DFT results

crystal & case & theory & remark & ground-state Bader charge of O [e] & final-state partial charge on O from Bader analysis, including the charge of the core hole [e] \\
\hline
α-cristobalite SiO2(101) surface with 4.9 single silanol groups per nm² & surface O atom (bonded to Si, and to Mo of the adsorbate; level with the adsorbate-free surface's top heavy atom) beside the adsorbed product of the step O-MoOCl3* + H → O-MoOCl2* + HCl (earlier: MoOCl4 binds at O-H and loses Cl as HCl), θ = 0.61 nm⁻² & r²SCAN on r²SCAN+rVV10 geometries & the product may have lower forms & -1.37 & -0.81 \\